Calculated properties

According to r2SCAN+rVV10, an unsupported 7-cation-layer (101) slab cleaved from ferroelectric o-Hf0.5Zr0.5O2 (Pca21) (c-axis polarization, alternating hafnium and zirconium planes, uncovered surfaces) (remark: not checked against measurements) has an average cation Bader charge in cation layer 7 (counted from the positive polar surface) of 2.59 e.
According to r2SCAN+rVV10, a free-standing (101) film of 8 cation layers cut from polar orthorhombic (Pca21) HfO2 (polar axis c, at -1.5% biaxial strain, bare, faces named by its polarization as cut) (remark: not checked against measurements; the film left that phase as it relaxed, and what it became depends on the search) has an average cation Bader charge in cation layer 7 (counted from the positive polar surface) of 2.64 e and an average cation Bader charge in cation layer 8 (counted from the positive polar surface) of 2.59 e.
According to r2SCAN+rVV10, an unsupported 8-cation-layer (011) slab cleaved from ferroelectric o-ZrO2 (Pca21) (38 Å² surface cell, each face with 1 O replaced at 2 Cl per O, polar along [001], faces identified by polarization as cut) (remark: not checked against measurements; the film left that phase as it relaxed, and what it became depends on the search) has an average cation Bader charge in cation layer 7 (counted from the positive polar surface) of 2.67 e and an average cation Bader charge in cation layer 8 (counted from the positive polar surface) of 2.60 e.